Simulation summary

With HSE06 on r2SCAN+rVV10 geometries, we obtain for an isolated slab with 8 metal-atom layers built from bulk ferroelectric Pca21 Hf0.5Zr0.5O2 in the (101) orientation (polar axis c, Hf and Zr in alternate planes, at +3% biaxial strain, with 1 × (OH⁻ added on the positive face and H⁺ added on the negative face) per 39 Å² cell) (remark: not checked against measurements) an E_bulk(parent crystal, same strain) − E_bulk(monoclinic P21/c, unstrained) of 127.5 meV per cation.
Calculations on a free-standing (100) film of 6 cation layers cut from antipolar orthorhombic (Pbca) ZrO2 (indexed on a 10.1 × 5.3 × 5.1 Å cell, at +3% biaxial strain, bare) with r2SCAN on r2SCAN+rVV10 geometries (remark: not checked against measurements) yield an E_bulk(parent crystal, same strain) − E_bulk(monoclinic P21/c, unstrained) of 103.9 meV per cation.
Calculations on a free-standing (100) slab of antipolar orthorhombic (Pbca) HfO2 with 6 cation layers (orientation referred to a 10.0 Å × 5.2 Å × 5.0 Å cell, in-plane strain ε_xx = ε_yy = -3%, uncovered faces) with LDA on r2SCAN+rVV10 geometries (remark: not checked against measurements) yield an E_bulk(parent crystal, same strain) − E_bulk(monoclinic P21/c, unstrained) of 72.5 meV per cation.